With transition-state theory on r2SCAN+rVV10, we obtain for a single Al adatom on a 1.5% biaxially compressed Al(111) surface (remark: not checked against measurements; only a scale, as the barrier is under 3 kT) an adatom hop rate per path along the easy diffusion direction at 25 °C of 8.1e+11 s⁻¹, an adatom hop rate per path along the easy diffusion direction at 100 °C of 1.1e+12 s⁻¹, an adatom hop rate per path along the easy diffusion direction at 250 °C of 1.5e+12 s⁻¹ and an adatom hop rate per path along the easy diffusion direction at 400 °C of 1.8e+12 s⁻¹.
With RPBE//r2SCAN+rVV10, we obtain for the ligand transfer F* + HCl → Cl* + HF, which hands Cl to the added Zn atom (originally bonded to 5 F) on ZnF₂(110) surface with one added formula unit of ZnF₂ (1.65 nm² supercell) (remark: not checked against measurements) a ΔE of the deepest bound state found vs. the separated reactants of -1.11 eV.
Calculations on the etch step *OH + *OH → *O + H2O(g) (H2O forming from OH and a neighbouring OH; once the site has reacted with 2 HF) on clean (001)-oriented slab of monoclinic WO₃ (1.08 nm² supercell) with RPBE//r2SCAN+rVV10 (remark: not checked against measurements; the initial surface may have a lower form) yield a reaction energy with the separated products as the final state of 1.08 eV and a ΔE_rxn (to adsorbed products) of -0.38 eV.
Calculations on a Si dangling bond (backed by three C) with added O near the interface of SiO2 on the polar faces of 4H-SiC (model 3) (0.7 Å into the 4H-SiC from interface 1, the Si face, (0001), of 4H-SiC against SiO2) with HISS (remark: one site in one model; the site was built around H, so may be tight; a lower structure may be missing; not checked against measurements) yield a binding energy E_b referenced to an isolated O atom, positive for a bound state, with the defect charge unchanged at 0 of 4.71 eV, a binding energy E_b referenced to an isolated O atom, positive for a bound state, with the defect charge unchanged at -1 of 6.84 eV, a binding energy relative to an isolated O atom with the Fermi level at midgap of 4H-SiC (positive = bound) of 5.36 eV and an O binding energy E_b (free-atom reference, positive if bound, E_F at the 4H-SiC CBM) of 6.84 eV.
With PBEsol on r2SCAN+rVV10 geometries, we obtain for a free-standing (001) film of 6 cation layers cut from monoclinic (P21/c) HfO2 (2×1 cell, bare, doped with 2 Dy for Hf and 1 O vacancy per 53 Å² cell, dopants in the outermost cation layer) (remark: not checked against measurements) a dopant solution energy per Dy atom, bixbyite Dy₂O₃ consumed and monoclinic HfO₂ released of -0.272 eV per Dy and a vacuum-level step change ΔΔE_vac (doped minus undoped, dopant side minus opposite side) of -0.63 eV.
Calculations on the aqueous cleavage of the Si-H bond of SiH2(NH2)-H (a cluster model of hydrogen-rich nitride or polysilazane) by HF (1 M etchant plus 3 more explicit water molecules, associative channel, second alternative to the lowest channel identified) with r2SCAN-D4/SMD//B3LYP-D4 (remark: this method missed its lab check) yield a maximum Gibbs energy rise from the reactants or any minimum to a later transition state at 25 °C of 101.1 kJ mol⁻¹.
Calculations on H₂* + F* → HF* + H* on Ru(0001) predosed to 11.8 F per nm² (supercell area of 1.02 nm²) with r2SCAN+rVV10//rev-vdW-DF2 (remark: not checked against measurements; an adsorbed state may be short-lived) yield a surface reaction energy ΔE, each adsorbate in its own cell of -1.25 eV.
Calculations on the reaction OH(surface) + 1/2 Cl2(g) → Cl(surface) + 1/2 O2(g) + 1/2 H2(g) on Cl-for-OH exchanged Si(111) (0.9 per nm²) starting from one OH on every top Si (1.15 nm² supercell) with RPBE//r2SCAN+rVV10 (remark: r2SCAN+rVV10 missed its lab check on metals) yield a mean reaction energy between zero coverage and this coverage of 1.30 eV.
With RPBE on r2SCAN+rVV10 geometries, we obtain for a zero-bias junction of FE Hf₀.₅Zr₀.₅O₂(001) (Pca2_1) with Ti-terminated TiN(111) on both sides (8 cation planes thick, ordered alloy, rock-salt TiN strained to fit the film, abrupt single-domain model, polarization counted from cubic fluorite, with Y in place of all the outermost cations and 1/2 O removed for each outermost cation at its top interface) (remark: not checked against measurements) a ferroelectric modulation of the two-interface mean electron barrier (P↑ minus P↓) of -0.40 eV and an energy difference between the two polarisation directions (upward minus downward) of -0.53 J/m^2.
Calculations on tetragonal (P42/nmc) ZrO2 with Si on 3.12% of the cation sites and Ti on 3.12% of the cation sites (stress-free, one quasi-random Zr30SiTiO64 cell) with r2SCAN+rVV10 (remark: this method missed its lab check; the polar phase is strongly distorted) yield a total energy difference with respect to the polar Pca2_1 polymorph of -16.6 meV per formula unit.
With G0W0@ωB97X-D3(BJ)//ωB97X-D3(BJ), we obtain for gaseous IrFCl (name: chlorofluoroiridium) (remark: not checked against measurements) an ionization energy of occupied level 13, counted from the highest, degenerate levels grouped of 17.2 eV, an ionization energy of occupied level 14, counted from the highest, degenerate levels grouped of 25.7 eV and an ionization energy of occupied level 15, counted from the highest, degenerate levels grouped of 35.9 eV.
Calculations on amorphous HfO₂ with 6.7 F per nm², with adsorbed BF₃ (associative (non-dissociative) adsorption at 0.84 nm⁻²) with ωB97M-V//r2SCAN+rVV10 (remark: not checked against measurements; one small patch, and a learned potential made the glass; the surface is metastable, as it has a lower form) yield an adsorption energy (negative if bound) of -1.64 eV.